{"formula": "am-InGaZnO4", "case": "O atom (bonded to 1 In, 2 Ga and 1 Zn; 2.70 Å from the defect) at an O vacancy holding two H (charge 0; as two H on metals; the missing O was bonded to 1 In, 1 Ga and 1 Zn; nearest metals Ga at 1.9 Å, Zn at 2.3 Å, In at 2.5 Å, Ga at 2.8 Å and Ga at 3.1 Å)", "xc": "DFT (r2SCAN)", "remark": "such values missed their lab check; a learned potential made the glass; includes a lasting rearrangement of the glass", "quadrupole coupling C_Q of ¹⁷O [MHz]": 3.11, "field-gradient asymmetry η": 0.78}